| Crystal | Space group | Theory | Reflectance dip wavelength [nm] | Reflectance R(λ_dip) [%] |
|---|---|---|---|---|
| CsScCl3 | P63/mmc | r²SCAN+rVV10 | 530 | 6 |